Calculated properties

With r2SCAN meta-GGA, we obtain for Mg2Zn2S3Te (space group R3m) an enthalpy of formation of -1.1 eV atom⁻¹.

With EAM (force field), we obtain for Al₃PtTi₂ (space group Cmmm) (remark: doubtful: it relaxed to a cell whose proportions differ from the given one's by over 8%) a frequency of the lowest Γ-point optical mode (negative values denote imaginary frequencies) of 81.64 cm-1.